Simulation summary

[r2SCAN+rVV10] lead neodymium oxide PbNdO (P4/nmm), (001) facet: E_surf = 1.0 J m-2
[r2SCAN meta-GGA] sodium barium nitride NaBa₂N (R3m), (011̄5) facet: E_surf = 0.2 J m-2
[r2SCAN+rVV10] SbSeBr(201) surface (Pnma): E_surf = 0.2 J m-2
[r2SCAN meta-GGA] Bi₃AlSb₂O₁₁(101̄) surface (Pc): E_surf = 1.1 J m-2
[r2SCAN meta-GGA] calcium aluminum phosphide Ca₃Al₂P₄ (C2/c), (100) facet: E_surf = 0.8 J m-2
[r2SCAN meta-GGA] MnFeGa intermetallic (P6₃/mmc), (112̄0) facet: E_surf = 1.7 J m-2
[r2SCAN meta-GGA] WFe₂ intermetallic (I4/mmm), (110) facet: E_surf = 2.9 J m-2
[r2SCAN meta-GGA] Ag₂CdSiO₄(100) surface (I4̄): E_surf = 0.6 J m-2
[r2SCAN+rVV10] K3SbS3 (P213), (100) surface: E_surf = 0.3 J m-2
[r2SCAN meta-GGA] HfNb₂Mo intermetallic (F4̄3m), (311) facet: E_surf = 2.3 J m-2
[r2SCAN meta-GGA] zinc molybdenum nitride ZnMoN₂ (P6₃mc), (101̄5) facet: E_surf = 2.2 J m-2
[r2SCAN meta-GGA] Ti2Ni-type Hf₂Rh(311) surface: E_surf = 2.1 J m-2